Calculated properties

Task: estimate the r2SCAN+rVV10 result for B2H6 over a complete fcc-hollow H adlayer on Ru(0001) (associative (non-dissociative) adsorption at 0.99 nm⁻²).
Answer: deformation energy of the surface 0.00 eV, adsorbate deformation energy 0.00 eV, interaction energy (E_int) of the distorted fragments, adsorbate and surface -0.25 eV and change in nonlocal dispersion energy on adsorption -0.19 eV

Task: estimate the r2SCAN+rVV10 result for thiophene adsorbed on Si(100)-(2×1), with one OH and one H on each dimer, and every OH on the same side of the row (associative (non-dissociative) adsorption at 0.85 nm⁻²).
Answer: deformation energy of the surface 0.06 eV, adsorbate deformation energy 0.00 eV, interaction energy (E_int) of the distorted fragments, adsorbate and surface -0.51 eV and change in nonlocal dispersion energy on adsorption -0.22 eV

Q: What does r2SCAN+rVV10 give for WCl6/α-cristobalite SiO2(101), surface groups: 2.4 OSiMe3 nm⁻² + 2.4 OH nm⁻² (associative (non-dissociative) adsorption at 0.61 nm⁻²) (remark: one of several forms of this termination)?
A: The deformation energy of the surface is 0.02 eV, the adsorbate deformation energy is 0.00 eV, the interaction energy (E_int) of the distorted fragments, adsorbate and surface is -0.52 eV and the change in nonlocal dispersion energy on adsorption is -0.38 eV.

Q: What does r2SCAN+rVV10 give for XeF2 adsorbed on hydroxylated monoclinic HfO2(-111), with 2.3 terminal OH, 2.3 bridging OH and 2.3 H2O per nm² (associative (non-dissociative) adsorption at 0.76 nm⁻²) (remark: at best metastable, as a reacted form is lower in r2SCAN+rVV10)?
A: The deformation energy of the surface is 0.05 eV, the adsorbate deformation energy is 0.01 eV, the interaction energy (E_int) of the distorted fragments, adsorbate and surface is -0.65 eV, the change in nonlocal dispersion energy on adsorption is -0.25 eV, the adsorption-induced change in zero-point energy is 0.01 eV and the highest adsorbate harmonic frequency is 517 1/cm.

Task: estimate the r2SCAN+rVV10 result for SiH2(NHtBu)2 adsorbed on bare Co(0001) (associative (non-dissociative) adsorption at 0.68 nm⁻²) (remark: at best metastable, as a reacted form is lower in r2SCAN+rVV10).
Answer: deformation energy of the surface 0.17 eV, adsorbate deformation energy 1.85 eV, interaction energy (E_int) of the distorted fragments, adsorbate and surface -4.97 eV and change in nonlocal dispersion energy on adsorption -0.93 eV

Task: estimate the r2SCAN+rVV10 result for atomic O adsorbed on clean Ge(100)-p(2×2) with buckled dimers (areal density of adsorbates: 0.78 nm⁻²) (remark: a bond of the surface opens).
Answer: deformation energy of the surface 0.89 eV, interaction energy (E_int) of the distorted fragments, adsorbate and surface -6.23 eV, change in nonlocal dispersion energy on adsorption -0.06 eV, adsorption-induced change in zero-point energy 0.07 eV and highest adsorbate harmonic frequency 767 1/cm

Task: estimate the r2SCAN+rVV10 result for MgCp2 adsorbed on fluorinated wurtzite ZnO(10-10), with 11.9 F per nm² (coverage 0.75 per nm², intact) (remark: partly dissociated, with a bond stretched by over 18%; the gap nearly closes, so it's sensitive to the cell and method; the surface is metastable, as it has a lower form; a bond of the surface opens).
Answer: deformation energy of the surface 1.86 eV, adsorbate deformation energy 1.73 eV, interaction energy (E_int) of the distorted fragments, adsorbate and surface -5.27 eV and change in nonlocal dispersion energy on adsorption -0.53 eV

Task: estimate the r2SCAN+rVV10 result for AlMe2Cl adsorbed on TiN(111), with a full layer of O in the places of the next N, and H on one O in three (associative (non-dissociative) adsorption at 1.08 nm⁻²) (remark: an idealized termination).
Answer: deformation energy of the surface 0.38 eV, adsorbate deformation energy 0.86 eV, interaction energy (E_int) of the distorted fragments, adsorbate and surface -3.21 eV and change in nonlocal dispersion energy on adsorption -0.42 eV

Task: estimate the r2SCAN+rVV10 result for AlMe3 adsorbed on bare anatase TiO2(001) (associative (non-dissociative) adsorption at 0.78 nm⁻²) (remark: the real surface's reconstruction is left out; at best metastable, as a reacted form is lower in r2SCAN+rVV10; a bond of the surface opens).
Answer: deformation energy of the surface 1.38 eV, adsorbate deformation energy 2.48 eV, interaction energy (E_int) of the distorted fragments, adsorbate and surface -6.33 eV and change in nonlocal dispersion energy on adsorption -0.25 eV

Q: What does r2SCAN+rVV10 give for Ti(NMe2)4 adsorbed on bare CoSi2(111), ending in a Si-Co-Si trilayer (coverage 0.91 per nm², intact)?
A: The deformation energy of the surface is 0.22 eV, the adsorbate deformation energy is 3.56 eV, the interaction energy (E_int) of the distorted fragments, adsorbate and surface is -6.85 eV and the change in nonlocal dispersion energy on adsorption is -1.20 eV.

Task: estimate the r2SCAN+rVV10 result for SiMe2(NMe2)2 adsorbed on a free sheet of graphene (associative (non-dissociative) adsorption at 0.77 nm⁻²).
Answer: deformation energy of the surface 0.00 eV, adsorbate deformation energy 0.06 eV, interaction energy (E_int) of the distorted fragments, adsorbate and surface -0.58 eV and change in nonlocal dispersion energy on adsorption -0.41 eV

Task: estimate the r2SCAN+rVV10 result for SiPh(OMe)3 adsorbed on W(110), with half a layer of O in threefold hollows (2×1) (coverage 0.59 per nm², intact).
Answer: deformation energy of the surface 0.22 eV, adsorbate deformation energy 0.39 eV, interaction energy (E_int) of the distorted fragments, adsorbate and surface -2.20 eV and change in nonlocal dispersion energy on adsorption -1.04 eV

Q: What does r2SCAN+rVV10 give for Ti(C5Me5)(OMe)3 adsorbed on bare C54-TiSi2(001) (associative (non-dissociative) adsorption at 0.64 nm⁻²) (remark: partly dissociated, with a bond stretched by over 18%; the thin slab distorts; the surface is metastable, as it has a lower form)?
A: The deformation energy of the surface is 0.43 eV, the adsorbate deformation energy is 3.19 eV, the interaction energy (E_int) of the distorted fragments, adsorbate and surface is -6.95 eV and the change in nonlocal dispersion energy on adsorption is -1.10 eV.

Q: What does r2SCAN+rVV10 give for SnCl2 adsorbed on the hydroxylated α-Al2O3 (0001) surface (15.3 bridging OH nm⁻²) (associative (non-dissociative) adsorption at 0.73 nm⁻²)?
A: The deformation energy of the surface is 1.25 eV, the adsorbate deformation energy is 0.61 eV, the interaction energy (E_int) of the distorted fragments, adsorbate and surface is -3.84 eV, the change in nonlocal dispersion energy on adsorption is -0.39 eV, the adsorption-induced change in zero-point energy is 0.02 eV and the highest adsorbate harmonic frequency is 228 1/cm.

Q: What does r2SCAN+rVV10 give for C2H4/a-Si3N4 (4.3 NH2 nm⁻², 4.3 NH nm⁻²) (associative (non-dissociative) adsorption at 0.86 nm⁻²) (remark: one small patch, and a learned potential made the glass; the surface is metastable, as it has a lower form; at best metastable, as a reacted form is lower in r2SCAN+rVV10)?
A: The deformation energy of the surface is 0.01 eV, the adsorbate deformation energy is 0.00 eV, the interaction energy (E_int) of the distorted fragments, adsorbate and surface is -0.35 eV, the change in nonlocal dispersion energy on adsorption is -0.16 eV, the adsorption-induced change in zero-point energy is 0.04 eV and the highest adsorbate harmonic frequency is 3208 1/cm.

Q: What does r2SCAN+rVV10 give for C2H6 adsorbate on the clean (111) surface of platinum (associative (non-dissociative) adsorption at 0.94 nm⁻²)?
A: The deformation energy of the surface is 0.00 eV, the adsorbate deformation energy is 0.01 eV, the interaction energy (E_int) of the distorted fragments, adsorbate and surface is -0.39 eV and the change in nonlocal dispersion energy on adsorption is -0.24 eV.

Task: estimate the r2SCAN+rVV10 result for H2O on GaN(0001) with 0.75 Cl per top Ga atom (associative (non-dissociative) adsorption at 0.95 nm⁻²) (remark: distant slab atoms move, so it may depend on the cell's size; the slab has an unscreened polarization field).
Answer: deformation energy of the surface 0.83 eV, adsorbate deformation energy 0.08 eV, interaction energy (E_int) of the distorted fragments, adsorbate and surface -1.95 eV, change in nonlocal dispersion energy on adsorption -0.13 eV, adsorption-induced change in zero-point energy 0.10 eV and highest adsorbate harmonic frequency 3283 1/cm

Q: What does r2SCAN+rVV10 give for SiMe3(NMe2) adsorbed on Si0.5Ge0.5(100)-(2×1), with one Cl on each dimer atom (coverage 0.82 per nm², intact) (remark: one random arrangement of the alloy)?
A: The deformation energy of the surface is 0.00 eV, the adsorbate deformation energy is 0.00 eV, the interaction energy (E_int) of the distorted fragments, adsorbate and surface is -0.49 eV and the change in nonlocal dispersion energy on adsorption is -0.32 eV.

Q: What does r2SCAN+rVV10 give for AlMe2(OiPr) adsorbed on bare cubic TaN(100), distorted (coverage 0.65 per nm², intact) (remark: the thin slab distorts; the surface is metastable, as it has a lower form)?
A: The deformation energy of the surface is 0.46 eV, the adsorbate deformation energy is 1.11 eV, the interaction energy (E_int) of the distorted fragments, adsorbate and surface is -4.97 eV and the change in nonlocal dispersion energy on adsorption is -0.66 eV.

Q: What does r2SCAN+rVV10 give for adsorption structure of CHF3 on bare, non-hydroxylated β-Ga2O3(010) (associative (non-dissociative) adsorption at 0.73 nm⁻²) (remark: the surface is metastable, as it has a lower form)?
A: The deformation energy of the surface is 0.06 eV, the adsorbate deformation energy is 0.06 eV, the interaction energy (E_int) of the distorted fragments, adsorbate and surface is -0.82 eV, the change in nonlocal dispersion energy on adsorption is -0.21 eV, the adsorption-induced change in zero-point energy is 0.03 eV and the highest adsorbate harmonic frequency is 3155 1/cm.

Q: What does r2SCAN+rVV10 give for AlCl3 adsorbate on the clean (110) surface of copper (associative (non-dissociative) adsorption at 0.93 nm⁻²)?
A: The deformation energy of the surface is 0.11 eV, the adsorbate deformation energy is 1.82 eV, the interaction energy (E_int) of the distorted fragments, adsorbate and surface is -4.46 eV, the change in nonlocal dispersion energy on adsorption is -0.51 eV, the adsorption-induced change in zero-point energy is 0.00 eV and the highest adsorbate harmonic frequency is 450 1/cm.

Q: What does r2SCAN+rVV10 give for SiCl4 over fluorinated rutile SnO2(110) bearing F at 4.7 nm⁻² in terminal and 4.7 nm⁻² in bridging sites (associative (non-dissociative) adsorption at 0.78 nm⁻²) (remark: at best metastable, as a reacted form is lower in r2SCAN+rVV10)?
A: The deformation energy of the surface is 0.01 eV, the adsorbate deformation energy is 0.00 eV, the interaction energy (E_int) of the distorted fragments, adsorbate and surface is -0.46 eV, the change in nonlocal dispersion energy on adsorption is -0.32 eV, the adsorption-induced change in zero-point energy is 0.01 eV and the highest adsorbate harmonic frequency is 622 1/cm.